Computed values

Crystal  Symmetry  Method  Heat of formation [eV atom⁻¹]
Al5N4Sb  I-4m2  PET-OMat-S (machine-learned potential)  -0.97
PtSn2Se3S3  P1  rev-vdW-DF2  -0.44